First-principles data

With HSE06+D3, we obtain for Bi2SiS5 in P21/c a magnetic moment of 0.00 μ_B/atom. Calculations on Cu3ScO6 in C2/c with r2SCAN yield a magnetic moment of 0.00 μ_B/atom.